Computed values

PBE predicts that Ga3PO7 (R3m) (+3% biaxial strain in the (0001) plane) has a CBM effective mass of 0.31 mₑ.

LAK predicts that BiO6Pb2Ta (Pmm2) has a CBM effective mass of 0.55 mₑ.

r²SCAN+D3(BJ) predicts that ordered GaSe0.75S0.25 (P3m1) has a CBM effective mass of 0.20 mₑ.

PBE+D3(BJ)+U gives CdMgS4Zn2 (P3m1) (under uniaxial strain of -1.5% in the [11-20] direction) a CBM effective mass of 0.20 mₑ.

rSCAN predicts that Ba3HfO9Ti2 (P4/mmm) (under uniaxial strain of +2% in the [001] direction) has a CBM effective mass of 0.71 mₑ.

WC predicts that ordered Hf0.75Zr0.25O2 (P-4m2) has a CBM effective mass of 1.07 mₑ.

rev-vdW-DF2 gives WMo3Se2Te6 (P-6m2) a CBM effective mass of 0.56 mₑ.

PBEsol+D3 gives Sn3GeSi2N8 (Pm) (+2% uniaxial strain along [001]) a CBM effective mass of 0.23 mₑ.

PBEsol predicts that AlGa5In2N8 (Cm) (+4.5% (100) biaxial strain) has a CBM effective mass of 0.11 mₑ.

PBE predicts that Li2Cu2NCl (Immm) (+1.5% biaxial strain in the (010) plane, other dimensions held) (remark: doubtful) has a CBM effective mass of 0.66 mₑ.

mBJ gives BiNbO6Pb2 (Pmm2) (pressure: 4 GPa) a CBM effective mass of 1.55 mₑ.

PBEsol gives Al4O8Sn (C2/m) (+1.5% biaxial (001) strain at constant perpendicular cell length) a CBM effective mass of 0.39 mₑ.